Calculated properties

Formula & Functional & Remark & Work of separation [J/m2] \\
\hline
Pm-3m CuAu3(110) on I-42d AgAlS2(101) & r²SCAN+rVV10 & this method failed a lab check: work of separation & 1.41 \\